Simulation summary

Task: estimate the PBEsol on r²SCAN+rVV10 geometries result for a vacuum-separated Hf0.5Zr0.5O2 (011) slab containing 8 cation planes and constructed from the non-centrosymmetric orthorhombic structure (space group Pca2_1) (polar axis: c, ordering: alternate Hf and Zr planes, adsorbate loading per face: 3 H2O per 37 Å²) (remark: not checked against measurements).
Answer: total energy of the corresponding bulk phase relative to the bulk m-phase (P21/c) 55.2 meV per cation

Q: What does r²SCAN on r²SCAN+rVV10 geometries give for a vacuum-separated ZrO2 (011) slab containing 8 cation planes and constructed from the non-centrosymmetric orthorhombic structure (space group Pca2_1) (polar along c, peroxide formed by adding 3 O to each face of the 38 Å² cell) (remark: not checked against measurements)?
A: The total energy of the corresponding bulk phase relative to the bulk m-phase (P21/c) is 50.0 meV per cation and the E_vac at the face with positive polarisation charge referenced to E_vac at the face with negative polarisation charge is -0.82 eV.

Q: What does one-shot HSE06 on r²SCAN+rVV10 orbitals and geometries give for a vacuum-separated HfO2 (011) slab containing 3 cation planes and constructed from the non-centrosymmetric orthorhombic structure (space group Pca2_1) (bulk polarization along c, pristine surfaces, named by the polarization of the unrelaxed slab) (remark: not checked against measurements)?
A: The total energy of the corresponding bulk phase relative to the bulk m-phase (P21/c) is 71.9 meV per cation.